First-principles data

Task: estimate the DFT (r2SCAN) result for an O atom (bonded to 2 In and 1 Ga; 3.20 Å from the defect) at an O vacancy (charge 0; the missing O was bonded to 3 In; nearest metals In at 1.8 Å, In at 1.9 Å, In at 2.3 Å, Ga at 3.2 Å and Zn at 3.6 Å) in a-InGaZnO₄ (low density, 4.75 g/cc) (remark: not checked against measurements; a learned potential made the glass; with the core hole its sign may differ).
Answer: O 1s binding energy shift without final-state effects, relative to the O average in the defect-free film -0.44 eV and defect-induced initial-state shift in the O 1s binding energy of the same atom 0.11 eV

Task: estimate the DFT (r2SCAN) result for an O atom (bonded to 1 In, 1 Ga and 2 Zn; 2.44 Å from the defect) at an O vacancy (charge +2; the missing O was bonded to 1 In, 1 Ga and 2 Zn; nearest metals Zn at 2.4 Å, In at 2.4 Å, Zn at 2.6 Å, Ga at 2.8 Å and Ga at 3.6 Å) in In-Ga-Zn oxide (amorphous, 1:1:2 metal atomic ratio) (remark: not checked against measurements; a learned potential made the glass; includes a lasting rearrangement of the glass; without the cell's charged background, about 0.2 eV higher per unit of positive charge; with the core hole its sign may differ).
Answer: O 1s binding energy shift without final-state effects, relative to the O average in the defect-free film 0.42 eV and defect-induced initial-state shift in the O 1s binding energy of the same atom 0.68 eV

Q: What does DFT (r2SCAN) give for an O atom (bonded to 2 In and 1 Ga; 2.91 Å from the defect) at interstitial H (charge -1; as H on metal; nearest metals Zn at 1.8 Å, In at 1.9 Å, In at 2.8 Å, Zn at 3.1 Å and Ga at 3.3 Å) in In-Ga-Zn oxide (amorphous, 3:1:2 metal atomic ratio) (remark: not checked against measurements; a learned potential made the glass; usually not the lowest form at this charge; without the cell's charged background, about 0.2 eV higher per unit of positive charge; with the core hole its sign may differ)?
A: The O 1s binding energy shift without final-state effects, relative to the O average in the defect-free film is -0.27 eV and the defect-induced initial-state shift in the O 1s binding energy of the same atom is 0.00 eV.

Task: estimate the DFT (r2SCAN) result for an O atom (bonded to 1 In and 3 Zn; 3.32 Å from the defect) at interstitial H (charge -1; as a hydroxyl; nearest metals Zn at 2.2 Å, Zn at 2.7 Å, In at 2.7 Å, Zn at 2.7 Å and Zn at 2.8 Å) in amorphous In-Ga-Zn oxide (In:Ga:Zn = 1:1:4) (remark: not checked against measurements; a learned potential made the glass; it may ionize in a larger cell; metals trap two of the electrons, and in HSE06 such forms are almost never as stable as charge +1; without the cell's charged background, about 0.2 eV higher per unit of positive charge; with the core hole its sign may differ).
Answer: O 1s binding energy shift without final-state effects, relative to the O average in the defect-free film -0.06 eV and defect-induced initial-state shift in the O 1s binding energy of the same atom 0.10 eV

Q: What does DFT (r2SCAN) give for an O atom (neighbours Zn at 1.93 Å (which has 4 O), Zn at 1.95 Å (3 O), In at 2.06 Å (4 O); 3.0 Å from the defect) at an O vacancy holding one H (charge -1; as H on metal; the missing O was bonded to 1 In, 1 Ga and 1 Zn; nearest metals Ga at 1.8 Å, Zn at 2.1 Å, In at 2.7 Å, In at 3.0 Å and Zn at 3.0 Å) in In-Ga-Zn oxide (amorphous, 5:1:6 metal atomic ratio) (remark: not checked against measurements; a learned potential made the glass; it may ionize in a larger cell; metals trap two of the electrons, and in HSE06 such forms are almost never as stable as charge +1; includes a lasting rearrangement of the glass; without the cell's charged background, about 0.2 eV higher per unit of positive charge; with the core hole its sign may differ)?
A: The O 1s binding energy shift without final-state effects, relative to the O average in the defect-free film is 0.26 eV and the defect-induced initial-state shift in the O 1s binding energy of the same atom is 0.19 eV.

Q: What does DFT (r2SCAN) give for an O atom (bonded to 4 In; 2.86 Å from the defect) at interstitial H (charge -1; as a hydroxyl; nearest metals In at 2.4 Å, In at 2.5 Å, In at 2.6 Å, In at 2.9 Å and In at 3.1 Å) in In-Ga-Zn oxide (amorphous, 10:1:1 metal atomic ratio) (remark: not checked against measurements; a learned potential made the glass; it may ionize in a larger cell; metals trap two of the electrons, and in HSE06 such forms are almost never as stable as charge +1; without the cell's charged background, about 0.2 eV higher per unit of positive charge; with the core hole its sign may differ)?
A: The O 1s binding energy shift without final-state effects, relative to the O average in the defect-free film is -0.39 eV and the defect-induced initial-state shift in the O 1s binding energy of the same atom is -0.06 eV.

Task: estimate the DFT (r2SCAN) result for an O atom (bonded to 2 In and 2 Zn; 3.39 Å from the defect) at an O vacancy holding two H (charge +2; as one H on metal and a hydroxyl; the missing O was bonded to 1 In and 3 Zn; nearest metals Zn at 1.9 Å, Zn at 1.9 Å, In at 2.4 Å, Zn at 2.5 Å and Zn at 3.0 Å) in indium zinc oxide (amorphous, 1 In per 3 Zn) (remark: not checked against measurements; a learned potential made the glass; without the cell's charged background, about 0.2 eV higher per unit of positive charge; with the core hole its sign may differ).
Answer: O 1s binding energy shift without final-state effects, relative to the O average in the defect-free film 0.57 eV and defect-induced initial-state shift in the O 1s binding energy of the same atom -0.02 eV

Task: estimate the DFT (r2SCAN) result for an O atom (bonded to 3 In and 1 Zn; 3.38 Å from the defect) (the lower in shift of 2 such) at interstitial H (charge +1; as a hydroxyl; nearest metals In at 2.3 Å, In at 2.6 Å, Zn at 2.6 Å, In at 2.6 Å and In at 2.8 Å) in amorphous In-Ga-Zn oxide (In:Ga:Zn = 4:1:1) (remark: not checked against measurements; a learned potential made the glass; without the cell's charged background, about 0.2 eV higher per unit of positive charge; with the core hole its sign may differ).
Answer: O 1s binding energy shift without final-state effects, relative to the O average in the defect-free film 0.17 eV and defect-induced initial-state shift in the O 1s binding energy of the same atom 0.02 eV

Task: estimate the DFT (r2SCAN) result for an O atom (neighbours Ga at 1.87 Å (which has 3 O), Ga at 1.95 Å (5 O), In at 2.12 Å (5 O); 2.69 Å from the defect) at interstitial H (charge -1; as H on metal; nearest metals Ga at 1.5 Å, In at 3.0 Å, In at 3.0 Å, Ga at 3.1 Å and Ga at 3.2 Å) in indium gallium oxide (amorphous, 1 In per 2 Ga) (remark: not checked against measurements; a learned potential made the glass; usually not the lowest form at this charge; without the cell's charged background, about 0.2 eV higher per unit of positive charge; with the core hole its sign may differ).
Answer: O 1s binding energy shift without final-state effects, relative to the O average in the defect-free film -0.02 eV and defect-induced initial-state shift in the O 1s binding energy of the same atom -0.24 eV

Task: estimate the DFT (r2SCAN) result for an O atom (bonded to 1 In and 2 Ga; 3.44 Å from the defect) at an O vacancy holding one H (charge -1; as H on metal; the missing O was bonded to 1 In and 2 Ga; nearest metals Ga at 1.7 Å, Ga at 1.9 Å, In at 2.0 Å, In at 3.2 Å and Ga at 3.2 Å) in indium gallium oxide (amorphous, 3 In per 1 Ga) (remark: not checked against measurements; a learned potential made the glass; it may ionize in a larger cell; metals trap two of the electrons, and in HSE06 such forms are almost never as stable as charge +1; without the cell's charged background, about 0.2 eV higher per unit of positive charge; with the core hole its sign may differ).
Answer: O 1s binding energy shift without final-state effects, relative to the O average in the defect-free film -0.38 eV and defect-induced initial-state shift in the O 1s binding energy of the same atom -0.08 eV

Task: estimate the DFT (r2SCAN) result for an O atom (bonded to 1 In and 2 Ga; 2.50 Å from the defect) at an O vacancy holding two H (charge 0; as two H on metals; the missing O was bonded to 3 In and 1 Ga; nearest metals Ga at 1.8 Å, In at 2.3 Å, In at 2.7 Å, In at 2.7 Å and In at 3.4 Å) in In-Ga-Zn oxide (amorphous, 3:1:1 metal atomic ratio) (remark: not checked against measurements; a learned potential made the glass; with the core hole its sign may differ).
Answer: O 1s binding energy shift without final-state effects, relative to the O average in the defect-free film -0.34 eV and defect-induced initial-state shift in the O 1s binding energy of the same atom -0.56 eV

Q: What does DFT (r2SCAN) give for an O atom (bonded to 3 In and 1 Zn; 3.16 Å from the defect) at interstitial H (charge -1; as a hydroxyl; nearest metals In at 2.6 Å, In at 2.7 Å, Zn at 2.8 Å, Ga at 2.8 Å and Zn at 3.2 Å) in amorphous In-Ga-Zn oxide (In:Ga:Zn = 2:1:1) (remark: not checked against measurements; a learned potential made the glass; it may ionize in a larger cell; metals trap two of the electrons, and in HSE06 such forms are almost never as stable as charge +1; without the cell's charged background, about 0.2 eV higher per unit of positive charge; with the core hole its sign may differ)?
A: The O 1s binding energy shift without final-state effects, relative to the O average in the defect-free film is 0.08 eV and the defect-induced initial-state shift in the O 1s binding energy of the same atom is 0.00 eV.

Task: estimate the DFT (r2SCAN) result for an O atom (bonded to 1 In and 2 Ga; 3.95 Å from the defect) at an O vacancy holding two H (charge 0; as two H on metals; the missing O was bonded to 2 In and 1 Ga; nearest metals In at 1.8 Å, Ga at 1.8 Å, In at 2.3 Å, Ga at 3.1 Å and Ga at 3.2 Å) in In-Ga-Zn oxide (amorphous, 1:3:2 metal atomic ratio) (remark: not checked against measurements; a learned potential made the glass; with the core hole its sign may differ).
Answer: O 1s binding energy shift without final-state effects, relative to the O average in the defect-free film 0.06 eV and defect-induced initial-state shift in the O 1s binding energy of the same atom 0.04 eV

Task: estimate the DFT (r2SCAN) result for an O atom (bonded to 3 In and 1 Zn; 3.59 Å from the defect) at an O vacancy (charge 0; the missing O was bonded to 1 In and 2 Zn; nearest metals In at 1.7 Å, Zn at 1.7 Å, Zn at 2.6 Å, In at 3.5 Å and In at 3.6 Å) in amorphous In-Zn oxide (In:Zn = 5:1) (remark: not checked against measurements; a learned potential made the glass; with the core hole its sign may differ).
Answer: O 1s binding energy shift without final-state effects, relative to the O average in the defect-free film 0.06 eV and defect-induced initial-state shift in the O 1s binding energy of the same atom -0.11 eV

Q: What does DFT (r2SCAN) give for an O atom (bonded to 3 In; to 4 In without the defect; 3.44 Å from the defect) at an O vacancy holding one H (charge +1; as H on metal; the missing O was bonded to 4 In; nearest metals In at 1.8 Å, In at 2.6 Å, In at 2.6 Å, In at 3.6 Å and In at 3.6 Å) in amorphous In2O3 (remark: not checked against measurements; a learned potential made the glass; includes a lasting rearrangement of the glass; without the cell's charged background, about 0.2 eV higher per unit of positive charge; with the core hole its sign may differ)?
A: The O 1s binding energy shift without final-state effects, relative to the O average in the defect-free film is -0.63 eV and the defect-induced initial-state shift in the O 1s binding energy of the same atom is -0.77 eV.

Q: What does DFT (r2SCAN) give for an O atom (of a hydroxyl; neighbours Zn at 2.11 Å (which has 4 O), In at 2.28 Å (5 O), In at 2.46 Å (5 O); H at 0.985 Å; 0.99 Å from the defect) at an O vacancy holding two H (charge +2; as one H on metal and a hydroxyl; the missing O was bonded to 1 In, 1 Ga and 2 Zn; nearest metals Zn at 1.8 Å, Zn at 2.0 Å, Ga at 2.2 Å, In at 2.9 Å and Zn at 3.3 Å) in In-Ga-Zn oxide (amorphous, 2:1:2 metal atomic ratio) (remark: not checked against measurements; a learned potential made the glass; without the cell's charged background, about 0.2 eV higher per unit of positive charge; with the core hole its sign may differ)?
A: The O 1s binding energy shift without final-state effects, relative to the O average in the defect-free film is 0.81 eV and the defect-induced initial-state shift in the O 1s binding energy of the same atom is 0.96 eV.